With ensemble Monte Carlo (on r2SCAN's valleys corrected by HSE06, with an input set by hand), we obtain for trigonal PbSi$_{2}$O$_{6}$ (P$\bar{3}$1m) (bands: hse06, direction: fastest, kelvin: 300, field: 100, length: 50, height: 1.2) (remark: with an input chosen by hand) a peak electron drift velocity of 2.58 10⁷ cm/s, a field strength at which the electron drift velocity rises to 90% of its maximum of 290 kV/cm, a drop in electron drift velocity from its peak to its value at twice the peak field of 19 %, an electron drift velocity v$_{d}$ at E = 100 kV/cm of 1.55 10⁷ cm/s, an ensemble-averaged electron energy at a field strength of 100 kV/cm of 0.070 eV and a mean electron velocity over the first 50 nm of travel (E = 100 kV/cm) of 1.45 10⁷ cm/s.
With ensemble Monte Carlo (on r2SCAN's valleys corrected by HSE06), we obtain for trigonal ThS$_{2}$ (thorium(IV) sulfide) (P$\bar{3}$m1) (bands: hse06, direction: fastest, kelvin: 300, field: 100, length: 50) (remark: with imaginary phonons left out, still rising where the simulation ends) a peak electron drift velocity of 0.38 10⁷ cm/s.
With ensemble Monte Carlo (on r2SCAN's valleys corrected by HSE06), we obtain for monoclinic MgIn$_{3}$SnP$_{5}$ (Cm) (bands: hse06, direction: fastest, kelvin: 300, field: 100, length: 50) a peak electron drift velocity of 1.88 10⁷ cm/s, a field strength at which the electron drift velocity rises to 90% of its maximum of 11 kV/cm, a drop in electron drift velocity from its peak to its value at twice the peak field of 8 %, a mean electron velocity over the first 50 nm of travel (E = 100 kV/cm) of 3.07 10⁷ cm/s and a MC-simulated electron mobility μ$_{n}$ along the applied field of 3000 cm2/V·s.
Calculations on trigonal ordered Mg$_{0.5}$Zn$_{0.5}$O (P3m1) with ensemble Monte Carlo (on r2SCAN's valleys corrected by HSE06) yield a peak electron drift velocity of 2.50 10⁷ cm/s, a field strength at which the electron drift velocity rises to 90% of its maximum of 350 kV/cm, a MC-simulated electron mobility μ$_{n}$ along the applied field of 370 cm2/V·s, an ensemble-averaged electron energy at a field strength of 300 kV/cm of 0.154 eV, a mean electron velocity over the first 50 nm of travel (E = 300 kV/cm) of 1.95 10⁷ cm/s and an electron drift velocity v$_{d}$ at E = 300 kV/cm of 2.06 10⁷ cm/s.
With Monte Carlo on r2SCAN's valleys, we obtain for triclinic AgMgBe$_{2}$AlTe$_{5}$ (P1) (bands: r2scan, direction: fastest, kelvin: 300, field: 100, length: 50) a peak electron drift velocity of 0.83 10⁷ cm/s, a field strength at which the electron drift velocity rises to 90% of its maximum of 120 kV/cm, a drop in electron drift velocity from its peak to its value at twice the peak field of 14 %, an electron drift velocity v$_{d}$ at E = 100 kV/cm of 0.70 10⁷ cm/s, an ensemble-averaged electron energy at a field strength of 100 kV/cm of 0.069 eV and a mean electron velocity over the first 50 nm of travel (E = 100 kV/cm) of 0.69 10⁷ cm/s.
With ensemble Monte Carlo (on r2SCAN's valleys corrected by HSE06), we obtain for trigonal LiYMg$_{2}$Cd$_{4}$Te$_{8}$ (P$\bar{3}$m1) (bands: hse06, direction: fastest, kelvin: 300, field: 100, length: 50) (remark: still rising where the simulation ends) a peak electron drift velocity of 0.51 10⁷ cm/s.